Na<sub>5</sub>Y<sub>4</sub>Si<sub>4</sub>O<sub>16</sub>F (No. 82) by r2SCAN → elastic modulus c<sub>16</sub> -6.9 GPa
ordered Cd<sub>0.5</sub>Zn<sub>0.5</sub>O (No. 156) by r2SCAN → elastic modulus c<sub>11</sub> 148 GPa, elastic modulus c<sub>12</sub> 95.8 GPa, elastic modulus c<sub>13</sub> 101 GPa, elastic modulus c<sub>33</sub> 206 GPa, elastic modulus c<sub>44</sub> 17.6 GPa, elastic modulus c<sub>14</sub> -1.9 GPa
Ag<sub>2</sub>BiO<sub>3</sub> (No. 34) by r2SCAN → elastic modulus c<sub>44</sub> 18.9 GPa, elastic modulus c<sub>55</sub> 1.7 GPa, elastic modulus c<sub>66</sub> 19.4 GPa
YWN3 (Ama2) by r2SCAN → elastic modulus c<sub>44</sub> 35.5 GPa, elastic modulus c<sub>55</sub> 93.1 GPa, elastic modulus c<sub>66</sub> 85.7 GPa
BaAgB<sub>3</sub>S<sub>6</sub> (No. 9) by r2SCAN → elastic modulus c<sub>11</sub> 64.5 GPa, elastic modulus c<sub>12</sub> 29.4 GPa, elastic modulus c<sub>13</sub> 19.7 GPa, elastic modulus c<sub>22</sub> 68.6 GPa, elastic modulus c<sub>23</sub> 17.3 GPa, elastic modulus c<sub>33</sub> 21.2 GPa
ZnInAlS<sub>4</sub> (No. 82) by r2SCAN → elastic modulus c<sub>16</sub> -0.8 GPa
CuAl2CrTi2S8 (Cm) by r2SCAN+U and HSE06 → elastic modulus c<sub>11</sub> 156 GPa, elastic modulus c<sub>12</sub> 60.8 GPa, elastic modulus c<sub>13</sub> 60.0 GPa, elastic modulus c<sub>22</sub> 160 GPa, elastic modulus c<sub>23</sub> 55.2 GPa, elastic modulus c<sub>33</sub> 173 GPa
YScCF<sub>2</sub> (No. 156) by r2SCAN → elastic modulus c<sub>11</sub> 238 GPa, elastic modulus c<sub>12</sub> 91.3 GPa, elastic modulus c<sub>13</sub> 91.7 GPa, elastic modulus c<sub>33</sub> 143 GPa, elastic modulus c<sub>44</sub> 97.4 GPa, elastic modulus c<sub>14</sub> -15.5 GPa
CaMgTi<sub>2</sub>O<sub>6</sub> (No. 146) by r2SCAN → elastic modulus c<sub>11</sub> 318 GPa, elastic modulus c<sub>12</sub> 142 GPa, elastic modulus c<sub>13</sub> 80.7 GPa, elastic modulus c<sub>33</sub> 229 GPa, elastic modulus c<sub>44</sub> 68.0 GPa, elastic modulus c<sub>14</sub> 11.6 GPa
Y<sub>2</sub>Ag<sub>2</sub>SeS<sub>3</sub> (No. 8) by r2SCAN → elastic modulus c<sub>46</sub> -1.1 GPa
ordered Cd<sub>0.5</sub>Zn<sub>0.5</sub>S (No. 8) by r2SCAN → elastic modulus c<sub>11</sub> 115 GPa, elastic modulus c<sub>12</sub> 40.5 GPa, elastic modulus c<sub>13</sub> 51.8 GPa, elastic modulus c<sub>22</sub> 106 GPa, elastic modulus c<sub>23</sub> 55.1 GPa, elastic modulus c<sub>33</sub> 104 GPa
BiFe<sub>2</sub>ScO<sub>6</sub> (No. 146) by r2SCAN+U and HSE06 → elastic modulus c<sub>15</sub> -6.5 GPa
Be<sub>2</sub>Si<sub>2</sub>AsP<sub>3</sub> (No. 5) by r2SCAN → elastic modulus c<sub>44</sub> 87.7 GPa, elastic modulus c<sub>55</sub> 67.1 GPa, elastic modulus c<sub>66</sub> 88.6 GPa, elastic modulus c<sub>15</sub> -15.7 GPa, elastic modulus c<sub>25</sub> 1.3 GPa, elastic modulus c<sub>35</sub> 16.5 GPa
Rb<sub>2</sub>O<sub>2</sub>H<sub>2</sub>SeCl<sub>4</sub> (No. 36) by r2SCAN → elastic modulus c<sub>11</sub> 23.0 GPa, elastic modulus c<sub>12</sub> 12.1 GPa, elastic modulus c<sub>13</sub> 8.5 GPa, elastic modulus c<sub>22</sub> 25.9 GPa, elastic modulus c<sub>23</sub> 11.9 GPa, elastic modulus c<sub>33</sub> 25.7 GPa
AgMg<sub>2</sub>GaS<sub>4</sub> (No. 121) by r2SCAN → elastic modulus c<sub>11</sub> 82.8 GPa, elastic modulus c<sub>12</sub> 56.0 GPa, elastic modulus c<sub>13</sub> 55.2 GPa, elastic modulus c<sub>33</sub> 74.4 GPa, elastic modulus c<sub>44</sub> 29.6 GPa, elastic modulus c<sub>66</sub> 31.9 GPa
TlSmP<sub>2</sub>Se<sub>6</sub> (No. 4) by r2SCAN+rVV10 and r2SCAN → elastic modulus c<sub>46</sub> 2.3 GPa
β-LaSc3(BO3)4 (R32) by r2SCAN → elastic modulus c<sub>11</sub> 296 GPa, elastic modulus c<sub>12</sub> 161 GPa, elastic modulus c<sub>13</sub> 107 GPa, elastic modulus c<sub>33</sub> 181 GPa, elastic modulus c<sub>44</sub> 45.0 GPa, elastic modulus c<sub>14</sub> 34.1 GPa
C3H9Cl3GaOP (Cc) by r2SCAN+rVV10 and r2SCAN → elastic modulus c<sub>11</sub> 19.6 GPa, elastic modulus c<sub>12</sub> 4.0 GPa, elastic modulus c<sub>13</sub> 10.8 GPa, elastic modulus c<sub>22</sub> 16.2 GPa, elastic modulus c<sub>23</sub> 6.5 GPa, elastic modulus c<sub>33</sub> 14.6 GPa
SrGeSe<sub>2</sub> (No. 26) by r2SCAN+rVV10 and r2SCAN → elastic modulus c<sub>11</sub> 75.8 GPa, elastic modulus c<sub>12</sub> 36.3 GPa, elastic modulus c<sub>13</sub> 21.7 GPa, elastic modulus c<sub>22</sub> 71.5 GPa, elastic modulus c<sub>23</sub> 21.0 GPa, elastic modulus c<sub>33</sub> 85.2 GPa
YTiSi<sub>2</sub>O<sub>7</sub> (No. 5) by r2SCAN+U and HSE06 → elastic modulus c<sub>44</sub> 66.6 GPa, elastic modulus c<sub>55</sub> 93.8 GPa, elastic modulus c<sub>66</sub> 66.6 GPa, elastic modulus c<sub>15</sub> -14.7 GPa, elastic modulus c<sub>25</sub> 40.6 GPa, elastic modulus c<sub>35</sub> 8.8 GPa
SrCaMgSbP (No. 36) by r2SCAN+rVV10 and r2SCAN → elastic modulus c<sub>11</sub> 99.1 GPa, elastic modulus c<sub>12</sub> 32.1 GPa, elastic modulus c<sub>13</sub> 30.4 GPa, elastic modulus c<sub>22</sub> 70.7 GPa, elastic modulus c<sub>23</sub> 24.2 GPa, elastic modulus c<sub>33</sub> 65.0 GPa
Nb2PS10 (P21212) by r2SCAN+rVV10 and r2SCAN → elastic modulus c<sub>11</sub> 93.9 GPa, elastic modulus c<sub>12</sub> 9.9 GPa, elastic modulus c<sub>13</sub> 12.0 GPa, elastic modulus c<sub>22</sub> 22.1 GPa, elastic modulus c<sub>23</sub> 3.2 GPa, elastic modulus c<sub>33</sub> 21.0 GPa
Cu<sub>6</sub>TaVS<sub>8</sub> (No. 115) by r2SCAN → elastic modulus c<sub>11</sub> 78.9 GPa, elastic modulus c<sub>12</sub> 37.3 GPa, elastic modulus c<sub>13</sub> 17.2 GPa, elastic modulus c<sub>33</sub> 99.2 GPa, elastic modulus c<sub>44</sub> 20.7 GPa, elastic modulus c<sub>66</sub> 40.9 GPa
half-Heusler YPdSb (No. 216) by r2SCAN → elastic modulus c<sub>11</sub> 154 GPa, elastic modulus c<sub>12</sub> 66.6 GPa, elastic modulus c<sub>44</sub> 50.4 GPa
Gd3GaO6 (Cmc21) by r2SCAN and HSE06 → elastic modulus c<sub>11</sub> 246 GPa, elastic modulus c<sub>12</sub> 82.8 GPa, elastic modulus c<sub>13</sub> 94.9 GPa, elastic modulus c<sub>22</sub> 236 GPa, elastic modulus c<sub>23</sub> 94.1 GPa, elastic modulus c<sub>33</sub> 289 GPa
BaMg<sub>3</sub>GeN<sub>4</sub> (No. 8) by r2SCAN → elastic modulus c<sub>44</sub> 76.5 GPa, elastic modulus c<sub>55</sub> 83.4 GPa, elastic modulus c<sub>66</sub> 84.6 GPa, elastic modulus c<sub>15</sub> 2.2 GPa, elastic modulus c<sub>25</sub> 0.3 GPa, elastic modulus c<sub>35</sub> -8.1 GPa
TlNb<sub>2</sub>PS<sub>10</sub> (No. 7) by r2SCAN+rVV10 and r2SCAN → elastic modulus c<sub>46</sub> -0.4 GPa
In<sub>5</sub>As<sub>3</sub>Se<sub>3</sub> (No. 25) by r2SCAN+rVV10 and r2SCAN → elastic modulus c<sub>11</sub> 81.7 GPa, elastic modulus c<sub>12</sub> 14.0 GPa, elastic modulus c<sub>13</sub> 28.3 GPa, elastic modulus c<sub>22</sub> 78.7 GPa, elastic modulus c<sub>23</sub> 28.7 GPa, elastic modulus c<sub>33</sub> 51.5 GPa
BaCuFeF<sub>7</sub> (No. 9) by r2SCAN+U and HSE06 → elastic modulus c<sub>46</sub> 2.5 GPa
Zn<sub>2</sub>WMoN<sub>4</sub> (No. 187) by r2SCAN → elastic modulus c<sub>11</sub> 559 GPa, elastic modulus c<sub>12</sub> 206 GPa, elastic modulus c<sub>13</sub> 130 GPa, elastic modulus c<sub>33</sub> 508 GPa, elastic modulus c<sub>44</sub> 66.3 GPa
CsVO(PO<sub>4</sub>) (No. 19) by r2SCAN+U and HSE06 → elastic modulus c<sub>44</sub> 15.9 GPa, elastic modulus c<sub>55</sub> 22.0 GPa, elastic modulus c<sub>66</sub> 11.9 GPa
Ge<sub>7</sub>F<sub>16</sub> (No. 9) by r2SCAN+rVV10 and r2SCAN → elastic modulus c<sub>44</sub> 16.1 GPa, elastic modulus c<sub>55</sub> 16.8 GPa, elastic modulus c<sub>66</sub> 9.7 GPa, elastic modulus c<sub>15</sub> -2.5 GPa, elastic modulus c<sub>25</sub> -0.6 GPa, elastic modulus c<sub>35</sub> 2.0 GPa